| Formula | System | Functional | Remark | Result |
|---|---|---|---|---|
| freestanding HfO₂ membrane with (111) faces and 5 cation layers, derived from the monoclinic P21/c polymorph | with 4 adsorbed HF per face in a 49 Å² surface unit cell | r²SCAN+rVV10 | not checked against measurements | effective coordination number (ECN) in cation layer 1 from the surface, top and bottom averaged 6.6; effective coordination number (ECN) in cation layer 2 from the surface, top and bottom averaged 6.7; effective coordination number (ECN) in cation layer 3 from the surface, top and bottom averaged 6.8 |
| freestanding ZrO₂ membrane with (110) faces and 8 cation layers, derived from the monoclinic P21/c polymorph | with 3 adsorbed NH₃ per face in a 39 Å² surface unit cell | r²SCAN+rVV10 | not checked against measurements | effective coordination number (ECN) in cation layer 1 from the surface, top and bottom averaged 6.3; effective coordination number (ECN) in cation layer 2 from the surface, top and bottom averaged 6.8; effective coordination number (ECN) in cation layer 3 from the surface, top and bottom averaged 6.7; effective coordination number (ECN) in cation layer 4 from the surface, top and bottom averaged 6.7 |
| free-standing (110) film of 16 cation layers cut from zinc blende (F-43m) AlN | Miller indices referred to a 4.4 × 4.4 × 4.4 Å cell, clean surface | r²SCAN+rVV10 | not checked against measurements | effective coordination number (ECN) in cation layer 1 from the surface, top and bottom averaged 3.0; effective coordination number (ECN) in cation layer 2 from the surface, top and bottom averaged 4.0; effective coordination number (ECN) in cation layer 3 from the surface, top and bottom averaged 4.0; effective coordination number (ECN) in cation layer 4 from the surface, top and bottom averaged 4.0; effective coordination number (ECN) in cation layer 5 from the surface, top and bottom averaged 4.0; effective coordination number (ECN) in cation layer 6 from the surface, top and bottom averaged 4.0 |
| polar o-phase (Pca21) Hf₀.₅Zr₀.₅O₂ (010) film with 2 layers of metal ions and vacuum on both sides | polar axis along c, alternating Hf and Zr planes, clean surfaces | r²SCAN+rVV10 | not checked against measurements; the film left that phase as it relaxed, and what it became depends on the search | effective coordination number (ECN) in cation layer 1 from the surface, top and bottom averaged 5.3 |
| a free-standing (10-10) film of 8 cation layers cut from wurtzite (P63mc) ZnO | bare | r²SCAN+rVV10 | not checked against measurements | effective coordination number (ECN) in cation layer 1 from the surface, top and bottom averaged 3.4; effective coordination number (ECN) in cation layer 2 from the surface, top and bottom averaged 4.0; effective coordination number (ECN) in cation layer 3 from the surface, top and bottom averaged 4.0; effective coordination number (ECN) in cation layer 4 from the surface, top and bottom averaged 4.0 |
| β-Ga₂O₃ film (C2/m phase, (100) orientation, free-standing, 2 cation layers) | Miller indices referred to a 12.2 × 3.0 × 5.8 Å cell, clean surface | r²SCAN+rVV10 | not checked against measurements | effective coordination number (ECN) in cation layer 1 from the surface, top and bottom averaged 4.5 |
| free-standing (01-11) film of 6 cation layers cut from hexagonal (P-3m1) La2O3 | Miller indices referred to a 3.9 × 3.9 × 6.1 Å cell, 2×1 surface cell, 1 H₂O adsorbed per 55 Å² cell on each surface | r²SCAN+rVV10 | not checked against measurements | effective coordination number (ECN) in cation layer 1 from the surface, top and bottom averaged 5.3; effective coordination number (ECN) in cation layer 2 from the surface, top and bottom averaged 6.0; effective coordination number (ECN) in cation layer 3 from the surface, top and bottom averaged 5.9 |
| substrate-free alpha-Al₂O₃ film (R-3c corundum) with (01-12) orientation and 3 layers of cations | Miller indices referred to a 4.8 × 4.8 × 13.0 Å cell, clean surface | r²SCAN+rVV10 | not checked against measurements | ECN of cation layer 1 from the higher-vacuum-level face 3.8; ECN of cation layer 2 from the higher-vacuum-level face 5.5; ECN of cation layer 3 from the higher-vacuum-level face 4.7 |
| freestanding (110)-oriented film of rocksalt GaN (Fm-3m, 10 cation layers thick) | uncovered surfaces | r²SCAN+rVV10 | not checked against measurements; it may have no barrier to the lower form; only metastable | effective coordination number (ECN) in cation layer 1 from the surface, top and bottom averaged 3.9; effective coordination number (ECN) in cation layer 2 from the surface, top and bottom averaged 5.6; effective coordination number (ECN) in cation layer 3 from the surface, top and bottom averaged 5.9; effective coordination number (ECN) in cation layer 4 from the surface, top and bottom averaged 6.0; effective coordination number (ECN) in cation layer 5 from the surface, top and bottom averaged 6.0 |